Simulation summary

Cu3V2O8 in P21/c, Li substituting for Cu (site 2 of 2), 1 in 6; BLYP (remark: not the ground state); calculated largest gap near E$_F$: 1.320 eV; calculated E$_{LUMO}$ − E$_{HOMO}$: 0.000 eV; vs lab value: undoped Cu3V2O8 (phase not stated): band gap = 2.28 eV (hydrothermal sample, PVP-assisted)